Computed values

crystal & symmetry & system & functional & remark & mean electron mass [electron masses] & measured \\
\hline
15R-SiC & R3m & -0.5% uniaxial strain along [0001] & WC & - & 0.35 & unstrained SiC (15R, R3m): electron mass = 1 m_e \\
AlYO$_3$ & Imma & -0.75% uniaxial strain along [001] & LAK & - & 0.80 & - \\
ferroelectric orthorhombic HfO$_2$ & - & -1.6% uniaxial strain along [010] & DFT-PBEsol & doubtful & 1.58 & - \\
TiSn2SiO8 & P-1 & - & DFT-PBEsol & - & 1.26 & - \\
TiBa$_3$O$_5$ & I4/mcm & +1% biaxial strain in the (110) plane & GLLB-SC & doubtful & 1.33 & - \\
Hf$_5$SnN$_8$ & R$\bar{3}$m & - & DFT-PBE & - & 0.32 & - \\
Al4SbAs3 & Amm2 & - & DFT-PBEsol & - & 0.14 & - \\
ordered Cd$_{0.75}$Zn$_{0.25}$Se & Cm & -1% biaxial strain in the (010) plane & DFT-PBEsol & - & 0.06 & - \\